formula, space group, case, theory, remark, result
monoclinic HfO2, P2_1/c, "barium–barium defect pair (Ba(Hf)–Ba(Hf)), charge 0, on the O site with 3 Hf at 2.04 to 2.14 Å, atom: Hf with 8 O at 2.03 to 2.64 Å, 2.6 Å from the defect", r2SCAN, -, Hf Bader charge q (ground state) 2.65 e; shift in the QTAIM atomic charge of Hf from its value in the defect-free crystal 0.00 e
interstitial Hf in amorphous Ni50Zr50, -, "relaxed from the largest voids, mean over sites", r2SCAN, a learned potential made the glass, "Bader charge of Hf at its equilibrium site 0.95 e; atomic volume of Hf at its relaxed site from Bader analysis 17.0 Å³; Hf magmom, relaxed site 0 μ_B; first-neighbour distance of the Hf atom at its local energy minimum 2.48 Å"
hydroxylated monoclinic ZrO2 (-111) facet with 4.5 μ-OH groups per nm², -, "Hf atom (in Cl2Hf; bonded to 2 Cl, and to 4 O of the surface) of the adsorbed product of the step O-H* + O-HfCl3* → (O)2HfCl2* + HCl (earlier: HfCl4 binds at O-H and loses Cl as HCl), coverage 0.75 per nm²", r2SCAN on r2SCAN+rVV10 geometries, the product may have lower forms, "ground-state QTAIM charge of Hf 2.51 e; Bader charge on Hf in the core-hole state, including the charge of the hole 2.60 e; ΔN_Bader of the adsorbate (core-hole state minus ground state, overestimates charge transfer) 0.58"
Ta4N5, I4/m, hafnium hopping between interstitial positions, r2SCAN, -, "net atomic charge of Hf from Bader analysis, lowest-energy state 2.27 e; magnetic moment of the hafnium atom in the minimum-energy configuration 0 μ_B; relaxation volume in the lowest-energy state 10.1 Å³; minimum Hf-N distance in the ground state 2.15 Å"
corundum (Al2O3), -, "carbon–hafnium defect pair (C(O)–Hf(Al)), charge -1, atom: Hf with 1 C at 1.97 Å and 5 O at 1.99 to 2.18 Å, part of the defect", r2SCAN, -, Hf Bader charge q (ground state) 2.33 e
"a-Si2N2O with 1.7 NH2/nm², 3.4 OH/nm² and 3.4 NH/nm²", -, "Hf atom (bonded to 4 Br, and to 2 N of the surface) of intact adsorbed HfBr4, coverage 0.85 per nm²", r2SCAN on r2SCAN+rVV10 geometries, "one small patch, and a learned potential made the glass; the surface is metastable, as it has a lower form", "ground-state QTAIM charge of Hf 2.30 e; Bader charge on Hf in the core-hole state, including the charge of the hole 2.21 e; ΔN_Bader of the adsorbate (core-hole state minus ground state, overestimates charge transfer) 0.22"
monoclinic HfO2(010) between Mo(110) electrodes with 5.6 more O per nm², -, Hf atom (bonded to 5 O at 1.99 to 2.41 Å and 1 Mo at 3.44 Å; 2.0 Å from the defect's centre; 2.6 Å into the monoclinic HfO2(010) from the electrode's outer plane) at an O vacancy (1.7 Å into the monoclinic HfO2(010) from the electrode's outer plane) in a stack, r2SCAN, one small model of the interface, ground-state QTAIM charge of Hf 2.35 e; electron gain on the core-hole atom in bands within about 1 eV of the Fermi level 0.58
MoSi2, I4/mmm, "cleavage through a sheet of Hf on Mo sites in the (001) plane, C11b structure, 2.44 Hf per nm² or 1 per 4 primitive cells of the plane, neutral cell, cut between atomic planes 1.33 Å apart, with Si outermost on both sides, with Hf in the crystal before cleaving", r2SCAN, -, QTAIM atomic charge q(Hf) 1.25 e; d_min(Hf-Si) 2.668 Å; sheet-normal dilatation 0.10 Å
W2C, P-31m, hafnium at the tungsten position, r2SCAN, -, QTAIM atomic charge q(Hf) 1.67 e; atomic magnetic moment of hafnium 0 μ_B; defect relaxation volume 3.9 Å³; d_min(Hf-C) 2.18 Å
hafnon (HfSiO4), -, "fluorine–titanium defect pair (F(O)–Ti(Hf)), charge +1, atom: Hf with 7 O at 2.04 to 2.33 Å and 1 F at 2.22 Å, 2.2 Å from the defect", r2SCAN, -, Hf Bader charge q (ground state) 2.74 e; shift in the QTAIM atomic charge of Hf from its value in the defect-free crystal 0.00 e